First-principles data

formula & space group & system & method & theoretical bandgap energy [eV] \\
\hline
Pt6GaGe & I-42m & -0.8% biaxial strain in the (001) plane & r2SCAN+SOC & 0.0 \\
Rb$_{5}$RhTeO$_{2}$ & P4/mmm & - & DFT (PBEsol) & 0.9 \\